First-principles data

We ran vdW-DF-cx on Pb substituting for In in Ag4InBi (F-43m) (1 in 4) (remark: doubtful: it includes the strain energy of another functional's geometry) and found that its substitutional energy is -0.2 eV.

We ran hybrid DFT (HSE06) on a Ta substitutional on Hf in HfPt2Ni (P4/mmm, #123) (1 in 8) and found that its substitutional energy is 2.2 eV.

When a Ga substitutional on Al (site 1 of 2) in D022 vanadium trialuminide (1 in 27) is calculated with BEEF-vdW, the substitutional energy is 0.2 eV.

We ran TPSS on a Se substitutional on S (site 2 of 2) in potassium bisulfide (Pmc2_1, #26) (1 in 8) (remark: doubtful: it includes the strain energy of another functional's geometry) and found that its substitutional energy is 0.3 eV.

When a Nb substitutional on Ti in CaTiSb2 (R-3m, #166) (1 in 7) is calculated with PET-OMAD-S (machine-learned potential), the substitutional energy is 1.0 eV.

We ran rev-vdW-DF2 on an Au substitutional on Rh (site 1 of 2) in NbRh (Pmma, #51) (1 in 12) (remark: doubtful: it includes the strain energy of another functional's geometry) and found that its substitutional energy is 0.4 eV.

When a Cr substitutional on Al in B8 aluminium phosphide (1 in 18) is calculated with DFT (r2SCAN), the substitutional energy is -0.2 eV.

We ran BLYP on an Al substitutional on Au in Y7Au2Te2 (Imm2, #44) (1 in 6) (remark: doubtful: it includes the strain energy of another functional's geometry) and found that its substitutional energy is 1.1 eV.